DFT results

1. RuOF4* → RuF4* + O* on Ru(0001) precovered with 23.6 B/nm², in-plane cell area 1.02 nm²: rev-vdW-DF2 (remark: this method missed its lab check on clean surfaces' barriers; the layer has a lower arrangement that the search missed; the surface itself rearranges; the layer rearranges into a higher form than its reference, and a lower one may exist; the search may have missed a lower arrangement of the layer; further bonds break past the saddle) energy of the transition state relative to the gas-phase reactant -4.49 eV